Compound; Space group; Method; Result
Sc3Zr3RuBi2; #189; r2SCAN meta-GGA; "sizes of spin moments (with spin-orbit coupling, Sc) 0.15 μB; net spin moment (with spin-orbit coupling) 1.49 μB per formula unit"
Rb3Mn2PaO8; #5; r2SCAN+U; "sizes of spin moments (with spin-orbit coupling, Mn) 2.32 μB; net spin moment (with spin-orbit coupling) 6.00 μB per formula unit"
Cu2FeSbO6; #1; r2SCAN+U; "sizes of spin moments (with spin-orbit coupling, Cu) 0.65 μB; sizes of spin moments (with spin-orbit coupling, Fe) 3.93 μB"
UCuGa; #194; r2SCAN meta-GGA; sizes of spin moments (with spin-orbit coupling, U) 2.14 μB
Ni2PdNpO8; #65; r2SCAN+U; "sizes of spin moments (with spin-orbit coupling, Ni) 1.55 μB; sizes of spin moments (with spin-orbit coupling, Pd) 0.18 μB; sizes of spin moments (with spin-orbit coupling, Np) 0.82 μB; net spin moment (with spin-orbit coupling) 4.98 μB per formula unit"
CuPtTaO6; #102; r2SCAN meta-GGA; sizes of spin moments (with spin-orbit coupling, Cu) 0.96 μB
RbVI3; P63cm; r2SCAN+U+rVV10; sizes of spin moments (with spin-orbit coupling, V) 2.66 μB
Mn3Cr3Te2O16; P1; r2SCAN+U; "sizes of spin moments (with spin-orbit coupling, Cr) 2.38 μB; net spin moment (with spin-orbit coupling) 19.00 μB per formula unit"